Computed values

## Mo2Ta2C3 (No. 166)
r2SCAN results
B_0: 298 GPa

## TiSi3 (No. 63)
r2SCAN results
mass density: 3.56 g cm⁻³
decomposition energy ΔE_d (compound minus competing phases): 67 meV atom⁻¹
cohesive energy: 5.02 eV/atom
total DOS at the Fermi energy: 0.23 per eV per atom

## In4Ba3O9 (No. 155)
r2SCAN results
electronic part of the relative permittivity at the r²SCAN level: 4.31

## Al7Co2Fe5 (No. 123)
r2SCAN+DMFT at 600 K with a fixed double counting, paramagnetic results
DMFT bandgap E_g in the PM phase: 0.0 eV
largest equal-time local moment along one axis in DMFT: 1.86 μB
largest screened local moment along one axis from paramagnetic DMFT: 1.07 μB

## NiSi3 (R-3m)
r2SCAN results
mean atomic volume: 15 Å³ per atom

## MoRuPdO6 (No. 1)
r2SCAN results
mean atomic volume: 11 Å³ per atom

## Cu4SO4Te (No. 1)
r2SCAN+rVV10 results
mean atomic volume: 13 Å³ per atom

## NbFeAgLiO5 (No. 29)
r2SCAN results
mean atomic volume: 12 Å³ per atom

## Mo13P3N12 (No. 189), spin polarisation off
r2SCAN+rVV10 results
mass density: 8.04 g cm⁻³
cohesive energy: 5.76 eV/atom
total DOS at the Fermi energy: 0.266 per eV per atom

## VTi2TeSe4 (No. 2)
r2SCAN+rVV10 results
ΔH_f: -1.1 eV/atom

## YC3N5 (No. 62)
r2SCAN+rVV10 results
ΔH_f: -0.4 eV/atom

## InThMo2N5 (P21/m)
r2SCAN+rVV10 results
mass density: 7.43 g cm⁻³
decomposition energy ΔE_d (compound minus competing phases): 103 meV atom⁻¹
cohesive energy: 5.82 eV/atom
total DOS at the Fermi energy: 0.20 per eV per atom

## Mn2NbHf (No. 139)
r2SCAN results
mass density: 9.30 g cm⁻³
decomposition energy ΔE_d (compound minus competing phases): 125 meV atom⁻¹
cohesive energy: 4.83 eV/atom
total DOS at the Fermi energy: 0.50 per eV per atom

## Al3Co8Fe4P (No. 123)
r2SCAN results
mass density: 7.43 g cm⁻³
decomposition energy ΔE_d (compound minus competing phases): 43 meV atom⁻¹
cohesive energy: 4.76 eV/atom
total DOS at the Fermi energy: 0.17 per eV per atom

## Sn (No. 138)
r2SCAN results
magnetic moment per atom: 0.0 Bohr magnetons per atom

## CuTaLaSi (No. 51)
r2SCAN results
mass density: 8.38 g cm⁻³
decomposition energy ΔE_d (compound minus competing phases): 83 meV atom⁻¹
cohesive energy: 5.56 eV/atom
total DOS at the Fermi energy: 0.52 per eV per atom

## In2Sn2O5 (P2/c)
r2SCAN+rVV10 results
ΔH_f: -1.6 eV/atom

## VSnMnO6 (No. 29)
r2SCAN+U+rVV10 results
ΔH_f: -2.1 eV/atom

## Ac2NiMnO6 (R-3)
r2SCAN+U fit to orders, Monte Carlo results
T_C from J_ij fitted to energies of spin configurations: 331 K

## Sc2PdO4 (No. 14)
r2SCAN results
calculated smallest direct band-gap energy E_g,dir: 1.65 eV

## Ga2ScNiS5 (No. 156)
r2SCAN+rVV10 results
magnetic moment per atom: 0.0 Bohr magnetons per atom

## HfSr2S4 (No. 55)
a learned potential, quasi-harmonic to first order, on a structure that the potential relaxed and DFT didn't results
direction-averaged linear CTE at 300 K (MLIP): 12.9 ppm/°C
average linear CTE (300–1000 K, MLIP): 13.5 ppm/°C
Grüneisen parameter γ at 300 K (MLIP): 1.49
constant-volume temperature derivative of pressure at 300 K from a machine-learned force field: 2.33 MPa/K
MLIP-predicted coefficient of thermal expansion α_a at 300 K: 9.9 ppm/°C
b-axis CTE at 300 K (ML potential): 15.9 ppm/°C

## Nb2TiO4 (No. 1)
r2SCAN+U results
mass density: 5.48 g cm⁻³
decomposition energy ΔE_d (compound minus competing phases): 74 meV atom⁻¹

## AlGa3Li4Ge4 (No. 115)
r2SCAN, harmonic results
min. optical phonon freq. at Γ (DFT-r2SCAN, neg. if imag.): 75 1/cm
highest q = 0 phonon frequency from the analytic part of the r2SCAN dynamical matrix: 383 1/cm
lowest cell-doubling phonon frequency (r2SCAN, negative if imaginary): 45 1/cm
frequency of the most unstable phonon mode from r2SCAN (negative, or 0 if all modes are stable): 0 1/cm
highest phonon frequency calculated with r2SCAN: 386 1/cm
average phonon frequency (r2SCAN): 222 1/cm

## BaY2TiO6 (Pc)
r2SCAN results
calculated energy gap: 3.6 eV

## MoNbO2Br4 (No. 15)
r2SCAN+U+rVV10 results
maximum local magnetic moment: 1.57 μB
spontaneous magnetization: 0.00 T
energy of the lowest non-ferromagnetic order relative to the ferromagnetic state: -25.4 meV per magnetic atom

## Zr2Ba3S7 (No. 136)
DD-r2SCANH with spin-orbit coupling results
bandgap difference (lowest direct − fundamental, DD-r2SCANH): 0.06 eV

## VTiZrO6 (No. 14)
r2SCAN+U results
mass density: 5.04 g cm⁻³

## CdMgSb2 (No. 131)
r2SCAN+rVV10 results
mean atomic volume: 35 Å³ per atom

## TiGa2S4 (No. 164)
r2SCAN+rVV10 results
remark: the magnetic order is undecided
magnetic moment per atom: 0.0 Bohr magnetons per atom

## MgAl2O4 (I-42m)
r2SCAN results
high-frequency relative permittivity: 2.64
lowest optical phonon frequency ω_opt(Γ): 281 1/cm
maximum zone-center phonon frequency with LO-TO splitting: 895 1/cm
observed: MgAl2O4 (Fd-3m): electronic permittivity = 3 (from n squared)

## MoSc3N5 (No. 194)
r2SCAN results
mass density: 4.73 g cm⁻³
decomposition energy ΔE_d (compound minus competing phases): 235 meV atom⁻¹
cohesive energy: 6.00 eV/atom
total DOS at the Fermi energy: 0.28 per eV per atom